Calculated properties

[r2SCAN] La2 N2 O3 Sc2 (space group Cm, No. 8): formation energy = -2.70 eV per atom
[r2SCAN+SOC] Cs2 Hg1 K2 Sb2 (space group R3̄m, No. 166) (remark: doubtful: it includes the strain energy of another functional's geometry): formation energy = -0.59 eV per atom